First-principles data

r²SCAN+rVV10 gives CdGa2I6 in R3, No. 146 an electron eff. mass (ab plane) of 0.44 m_0 and an electron m* (∥ c) of 0.63 m_0. r²SCAN+U predicts that K2CoO3 in Cmcm, No. 63 has an electron m* (∥ c) of 0.93 m_0 and an electron m* (∥ a) of 30 m_0. r2SCAN meta-GGA predicts that BaZrSi3O9 in P-6c2, No. 188 has an electron eff. mass (ab plane) of 7.9 m_0 and an electron m* (∥ c) of 0.83 m_0. r²SCAN+rVV10 gives Ba3AlS4Cl in Pnma an electron m* (∥ c) of 0.79 m_0, an electron m* (∥ a) of 0.93 m_0 and an electron effective mass along the b axis of 0.97 m_0. r2SCAN meta-GGA predicts that Li2CuO2 in C2/m has an electron effective mass perpendicular to the ab plane of 2.7 m_0, an electron effective mass along the b axis of 4.1 m_0 and an electron m* (∥ a) of 26 m_0. r²SCAN+rVV10 gives C15H13FN2O3 in P-1, No. 2 a conduction-band effective mass at 9° to the b direction of 13 m_0 and an electron effective mass m* along a direction tilted 9° from the reciprocal axis a* of 17 m_0. r2SCAN meta-GGA gives PuOsH5 in Cmcm, No. 63 an electron m* (∥ a) of 2.2 m_0, an electron m* (∥ c) of 7.8 m_0 and an electron effective mass along the b axis of 11 m_0. r2SCAN meta-GGA gives Al4As2O9 in Pbam, No. 55 an electron m* (∥ a) of 0.60 m_0, an electron m* (∥ c) of 0.69 m_0 and an electron effective mass along the b axis of 1.7 m_0.